DFT results

When sulfur replacing arsenic (site 2 of 2) in In$_{7}$As$_{2}$Sb$_{5}$ in P1, #1 (site fraction 1/4) is calculated with vdW-DF2 (remark: doubtful), the substitutional energy is -0.67 eV.

When a (10-11)-oriented surface of Mo$_{3}$N$_{2}$ in R-3c, #167 (6.2 Å thick film) is calculated with HSE06, the density of states within about 0.2 eV of the Fermi energy is 0.451 states/eV per atom.

When a neutral missing aluminum atom (site 2 of 5) in In$_{3}$Al$_{5}$PAs$_{7}$ in Pm, #6 (simulation box of 32 atoms) is calculated with GGA-PBEsol, the computed widest DOS gap near the Fermi level E$_{F}$ is 0.596 eV and the computed highest occupied to lowest unoccupied eigenvalue gap is 0.000 eV.

When a (10-11)-oriented surface of MgRh$_{2}$Bi$_{4}$ in R-3m, #166 (11.6 Å thick film) is calculated with HSE06, the computed E$_{g}$ is 0.00 eV.

We ran r2SCAN+D3(BJ) on NbWS$_{2}$Se$_{2}$ in C2/m, #12 and found that its cell parameter a is 25.83 Å, its cell parameter along the b axis is 3.318 Å, its c is 5.741 Å, its ρ$_{calc}$ is 6.865 g/cm³, its mean NN distance is 2.456 Å and its interaxial angle β in the conventional cell is 101.2 degrees.

When a (1 0 0)-oriented surface of EuFeO$_{3}$ in Pnma, #62 (8.0 Å thick film) is calculated with HSE06 (remark: not the ground state; doubtful: it includes the strain energy of another functional's geometry), the specific surface energy is 0.81 J/m².

When a (0 1 0)-oriented surface of TaCo$_{6}$Al$_{5}$ in Cmmm, #65 (18.3 Å thick film) is calculated with HSE06 (remark: doubtful), the E$_{vac}$ − E$_{F}$ is 4.72 eV.

We ran GFN1-xTB (tight binding) on arsenic replacing carbon in Ge$_{5}$Si$_{2}$C in Cmm2, #35 (site fraction 1/4) and found that its density of states within about 0.4 eV of the Fermi energy is 0.206 states/eV per atom.

When a (0 0 1)-oriented surface of Zr$_{2}$Nb$_{2}$C$_{3}$ in C2/m, #12 (16.0 Å thick film) is calculated with r²SCAN, the mean NN distance is 2.179 Å, the vertical distance between the film's topmost and bottommost nuclei is 14.33 Å and the minimum interatomic distance is 2.028 Å.

We ran PET-MAD-S 1.6+D3(BJ) (machine-learned potential) on a freestanding sheet of W$_{2}$S$_{3}$Te in C2/m, #12 (1 ML) and found that its enthalpy of formation is -0.67 eV atom⁻¹.

When a neutral missing yttrium atom in D03 Mg$_{3}$Y (simulation box of 32 atoms) is calculated with GGA-PBEsol, the density of states within about 0.4 eV of the Fermi energy is 0.508 states/eV per atom.

When Mg$_{2}$MnI$_{3}$Br$_{3}$ in P1, #1 is calculated with r2SCAN+rVV10 (remark: doubtful), the harmonic mean of the directional hole effective masses is 1.012 m_e.

When gold replacing silver in Ba$_{4}$MgAg$_{2}$ in P6$_{3}$/mmc, #194 (site fraction 1/12) is calculated with HSE06, the density of states within about 0.4 eV of the Fermi energy is 0.826 states/eV per atom.

When a neutral B interstitial in CaFe4Al8 in C2/m (26-atom cell) is calculated with TASK, the density of states within about 0.4 eV of the Fermi energy is 0.426 states/eV per atom, the degree of spin polarisation around E$_{F}$ is -42.82 %, the net μ$_{spin}$ per cell is 15.34 μB and the maximum local spin moment is 2.273 μB.

When a neutral missing tantalum atom in NaBa$_{3}$Ta$_{2}$O$_{9}$ in P-3m1, #164 (relative to the pure elements, supercell of 45 atoms) is calculated with GGA-PBEsol, the defect formation energy is 15.17 eV.

When a (10-11)-oriented surface of NbMo$_{6}$ in R-3m, #166 (7.6 Å thick film) is calculated with PET-MAD-S 1.6 (machine-learned potential), the specific surface energy is 3.25 J/m².